Calculated properties

Calculations on Rh5GaP (P4/mmm) with HSEsol yield a volume of 13 Å³ per atom.

With DFT-PBEsol, we obtain for K3ClBr2 (P-3m1) a volume of 33 Å³ per atom.